r²SCAN+rVV10 predicts that Sc2SbTe5 (space group C2/m) has an enthalpy of formation of -0.92 eV atom⁻¹.
r²SCAN gives orthorhombic V-Cr-Rh compound V$_{4}$CrRh (space group Cmmm) an enthalpy of formation of -0.23 eV atom⁻¹.
r²SCAN+rVV10 gives tetragonal ruthenium arsenide Ru$_{3}$As$_{2}$ (space group P-4m2) a cell volume per atom of 15.4 Å³/atom.
r²SCAN predicts that Bi2CrSbS6 (space group P21/m) has a crystal density of 5.66 g/cm3, an E$_{hull}$ (compound itself excluded from the hull) of 21 meV per atom and an atomisation energy per atom of 3.37 eV atom⁻¹.
r²SCAN+U predicts that orthorhombic zinc cobalt oxide Zn$_{3}$CoO$_{4}$ (space group Pmc2$_{1}$) has a net magnetic moment μ of 0.00 μ_B/atom.
r²SCAN gives tetragonal tantalum tungsten germanide TaW$_{2}$Ge (space group P4$_{2}$/n) an enthalpy of formation of 0.01 eV atom⁻¹.
r²SCAN predicts that orthorhombic yttrium iron silicide Y$_{3}$Fe$_{4}$Si$_{6}$ (space group Cmmm) has an enthalpy of formation of -0.59 eV atom⁻¹.
r²SCAN predicts that tetragonal titanium manganese germanide Ti$_{6}$MnGe (space group P-4m2) has a net magnetic moment μ of 0.05 μ_B/atom.
r²SCAN+rVV10 predicts that cubic Sb$_{2}$O$_{3}$ (space group Fd-3m) has a crystal density of 5.67 g/cm3, an E$_{hull}$ (compound itself excluded from the hull) of -32 meV per atom and an atomisation energy per atom of 4.27 eV atom⁻¹. Measurements on it find a density of 5.57 g/cm³ (senarmontite, natural mineral). Measurements on Sb2O3 (phase not stated) find a cohesive energy of 4.0547 eV per atom (0 K).
PBEsol+DMFT at 600 K with a fixed double counting, paramagnetic predicts that tetragonal titanium chromium germanide TiCrGe (space group P4/nmm) has a theoretical paramagnetic-phase band gap from dynamical mean-field theory of 0.0 eV, a DMFT mass enhancement of 1.80, a γ per formula unit (DMFT) of 17.6 mJ/(mol K²), an instantaneous local moment from dynamical mean-field theory of 2.3 μ_B and a local magnetic moment at long times in dynamical mean-field theory of 1.10 μ_B.
r²SCAN gives monoclinic Li$_{3}$Mg$_{2}$Hf$_{2}$O$_{6}$N (space group C2/m) a shear modulus of 53 GPa and an elastic modulus of 139 GPa.
r²SCAN predicts that monoclinic zinc zirconium oxide ZnZrO$_{3}$ (space group Pc) has a cell volume per atom of 11.7 Å³/atom.
r²SCAN+U gives rhombohedral lead nickel titanium oxide PbNi$_{2}$TiO$_{6}$ (space group R3) an enthalpy of formation of -1.78 eV atom⁻¹.
r²SCAN gives the (11-21) face of hexagonal titanium niobium boride TiNb$_{3}$B$_{8}$ (space group P6/mmm) a surface energy per unit area of 2.30 J/m².
r²SCAN gives hexagonal palladium vanadium selenide PdVSe$_{4}$ (space group P6$_{3}$/mmc) (remark: the magnetic order is undecided) a net magnetic moment μ of 0.00 μ_B/atom.
r²SCAN+rVV10 gives orthorhombic Mg$_{2}$(SO$_{4}$)S (space group Pna2$_{1}$) an enthalpy of formation of -1.96 eV atom⁻¹.